[HSE06] monoclinic zirconium dioxide (P2₁/c, no. 14), Y-for-Zr substitution, charge +1, spin 1, about C1 symmetry, nucleus: Zr with 7 O at 2.09 to 2.17 Å, 2.17 Å from the atom with the most spin (remark: a lower, rearranged state exists; the isotropic part is numerically unsure by about 3 MHz; the isotropic part lacks core polarization): isotropic ⁹¹Zr HFCC = 12.9 MHz